First-principles data

Ra2FeNbO6 (R-3m) was studied in r²SCAN, where its net magnetic moment μ equals 0.00 Bohr magnetons per atom. Within r²SCAN, Pr2YPt2 (C2/m) (remark: 4f moments left out) is found to have a net magnetic moment μ of 0.08 Bohr magnetons per atom. CsLa₅H₅S₄ (R3m) was studied in r²SCAN, where its net magnetic moment μ equals 0.00 Bohr magnetons per atom. Within HSE06+D3, InGaSeS2 (Cmc21) is found to have a net magnetic moment μ of 0.00 Bohr magnetons per atom.